hybrid DFT (HSE06) run on Pt4BeS5 (P42/m, No. 84) finished: calculated least direct gap = 2.21 eV